Within HSE, tetragonal BeCu2GeTe4 (space group I-4) is found to have a theoretical widest DOS gap near the Fermi level EF of 0.794 eV and a theoretical energy gap between occupied and unoccupied states of 0.794 eV.

Within rMS-RPBEl, neutral interstitial hydrogen in cubic potassium copper fluoride (pure-element reservoirs, 40-atom supercell) (remark: doubtful: it includes the strain energy of another functional's geometry) is found to have a defect formation energy of 3.2 eV.

Within HSE, W substituting for Cr in CrFeAs (space group P-62m) (1 in 9) (remark: not the ground state; doubtful: it includes the strain energy of another functional's geometry) is found to have an energy of substitution of 0.3 eV.

Within GGA-PBEsol, Ba3TaN3 (space group Cmcm) is found to have a directionally averaged hole effective mass (harmonic mean) of 0.596 m0.

Within HSE, a neutral palladium vacancy in monoclinic Y2PdGa (space group P21/m) (pure-element reservoirs, 32-atom supercell) (remark: doubtful: it includes the strain energy of another functional's geometry) is found to have a defect formation energy of 2.7 eV.

A neutral Y vacancy (site 1 of 2) in Y3Pd12Ag (space group P4/mmm) (32-atom cell) was studied in TM, where its electronic density of states near the Fermi level (within about 0.4 eV) equals 0.862 states/eV per atom.

B substituting for C (next to 3 Ti and 3 V) in Ti4VAl2C3 (space group R-3m) (1 in 12) was studied in r²SCAN+D3(BJ)-ATM, where its electronic density of states near the Fermi level (within about 0.4 eV) equals 0.363 states/eV per atom.

Within r²SCAN+rVV10+SOC, monoclinic Ba4SnPbBi5 (space group Pm) is found to have an electronic density of states near the Fermi level (within about 0.4 eV) of 0.442 states/eV per atom.

Within HISS, tetragonal Sr2Zn7Al (space group P-4m2) is found to have an electronic density of states near the Fermi level (within about 0.4 eV) of 0.379 states/eV per atom.

Within AM05, tetragonal ScFeSi (space group P4/nmm) is found to have an electronic density of states near the Fermi level (within about 0.4 eV) of 0.797 states/eV per atom.

Au substituting for Zn in AgZn2InTe4 (space group I-42m) (1 in 8) was studied in HSE, where its theoretical widest DOS gap near the Fermi level EF equals 1.188 eV and its theoretical energy gap between occupied and unoccupied states equals 0.000 eV.

Within vdW-DF2, the (11-20) surface of Ni2CuAl4 (space group R3m) (5.5 Å film) (remark: doubtful: the k-mesh, or the interpolation on it, may be too coarse) is found to have an electronic density of states near the Fermi level (within about 0.2 eV) of 0.586 states/eV per atom.

Within BEEF-vdW, a (110)-oriented surface of orthorhombic Pd8Zn3P2 (space group Cmmm) (film thickness 13.0 Å) is found to have a work function Φ of 4.8 eV.

A cadmium substitutional on copper in monoclinic AgCu2O4 (space group C2/c) (substituted fraction x = 1/8) was studied in r²SCAN+SOC (remark: doubtful: it includes the strain energy of another functional's geometry), where its energy of substitution equals 0.3 eV.

A scandium substitutional on tantalum in tetragonal TaO2 (tantalum dioxide) (space group I41/a) (substituted fraction x = 1/8) was studied in r²SCAN+rVV10 (remark: doubtful: it includes the strain energy of another functional's geometry), where its energy of substitution equals -2.9 eV.

A tin substitutional on gallium in tetragonal ZrGaAl2 (space group I4/mmm) (substituted fraction x = 1/9) was studied in PET-MAD-S 1.6 (machine-learned potential), where its energy of substitution equals 0.6 eV.

A (11-20)-oriented surface of rhombohedral Cd2Zn3S2Se3 (space group R3m) (film thickness 8.0 Å) was studied in r²SCAN, where its ionization energy equals 6.1 eV.

monoclinic Sc5SiSe4S (space group C2/m) was studied in r²SCAN, where its electronic density of states near the Fermi level (within about 0.4 eV) equals 0.240 states/eV per atom and its mixing enthalpy with respect to C2/m Sc5SiSe5 and C2/m Sc5SiS5 equals 4.301 meV per atom.

trigonal Hf5S8Se2 (space group P3m1) was studied in r²SCAN+D3(BJ), where its lattice constant a equals 3.653 Å and its cell length c equals 29.73 Å.

Neutral interstitial boron in tetragonal Nb2Cr (space group I4/mmm) (supercell size: 27 atoms) was studied in r²SCAN, where its maximum displacement of a host atom from its unrelaxed position equals 0.342 Å.

Within HSE, orthorhombic AgCuGa2Se4 (space group Amm2) is found to have a cell volume per atom of 24 A^3/atom.

A neutral lutetium vacancy in hexagonal LuIr3B2 (space group P6/mmm) (supercell size: 36 atoms) was studied in r²SCAN, where its average outward movement of the atoms coordinating the defect site equals -0.019 Å and its maximum displacement of a host atom from its unrelaxed position equals 0.333 Å.

hexagonal SrNi2Zn3 (space group P6/mmm) was studied in AM05, where its electronic density of states near the Fermi level (within about 0.4 eV) equals 0.506 states/eV per atom.

Within r²SCAN, a neutral nitrogen self-interstitial in hexagonal Ta2CN (space group P-6m2) (supercell size: 32 atoms) is found to have an electronic density of states near the Fermi level (within about 0.4 eV) of 0.298 states/eV per atom.

Within HSE06+D3, Pd2PtNiS8 (space group C2/m) is found to have a theoretical band gap Eg of 0.7 eV.

A palladium substitutional on platinum (next to 3 Al and 6 Hf) in hexagonal HfPtAl (space group P-62m) (substituted fraction x = 1/9) was studied in rMS-RPBEl, where its electronic density of states near the Fermi level (within about 0.4 eV) equals 0.350 states/eV per atom.

Within GGA-PBEsol, monoclinic MgZnGeO4 (space group Cm) is found to have a cell volume per atom of 12 A^3/atom.

Within LDA, the (101) surface of La4AgAl (space group P4/mmm) (10.9 Å film) is found to have a work function Φ of 2.8 eV.

Within HSE, a (001)-oriented surface of orthorhombic ScNiAl2 (space group Cmcm) (film thickness 6.6 Å) is found to have a work function Φ of 4.0 eV.

Within HSE, a germanium substitutional on aluminum (8-fold site) in monoclinic Ca3Ag2Al9 (space group C2/m) (substituted fraction x = 1/18) is found to have an energy of substitution of 0.3 eV.

triclinic Ge4Zn2O4BrCl3 (space group P1) was studied in LDA (remark: doubtful: it includes the strain energy of another functional's geometry), where its mixing enthalpy with respect to C2/m Ge2ZnO2Cl2 and C2/m Ge2ZnO2Br2 equals 1.286 meV per atom.

A silicon substitutional on arsenic in Th3P4-type Pa3As4 (substituted fraction x = 1/16) was studied in HSE (remark: doubtful: it includes the strain energy of another functional's geometry), where its energy of substitution equals 1.2 eV.